{"compound": "(071)-oriented TaRe4C5 surface", "space_group": "Amm2, orthorhombic", "method": "r2SCAN", "surface energy σ [J/m²]": 3.4}
{"compound": "Ta2ReSi", "space_group": "P42/n", "system": "(001) surface", "method": "r2SCAN", "surface energy σ [J/m²]": 2.8}
{"compound": "(11-20)-oriented ScBePS surface", "space_group": "P3m1, trigonal", "method": "r2SCAN+rVV10", "surface energy σ [J/m²]": 1.2}
{"compound": "(101)-oriented Fe7Ge surface", "space_group": "I4/mmm, tetragonal", "method": "r2SCAN", "surface energy σ [J/m²]": 2.1}
{"compound": "BiPO4", "space_group": "Cmcm", "system": "(110) surface", "method": "r2SCAN", "remark": "perhaps lowered by a distortion", "surface energy σ [J/m²]": 0.6}
{"compound": "Hf2Fe9Ge4Si2", "space_group": "R-3m", "system": "(0001) surface", "method": "r2SCAN", "surface energy σ [J/m²]": 1.5}
{"compound": "(110)-oriented Ba3SrAl2Os2O12 surface", "space_group": "Pn-3m, cubic", "method": "r2SCAN", "remark": "may be polar", "surface energy σ [J/m²]": 1.4}
{"compound": "(111)-oriented Gd3Y13O23 surface", "space_group": "P1, triclinic", "method": "r2SCAN", "surface energy σ [J/m²]": 1.0}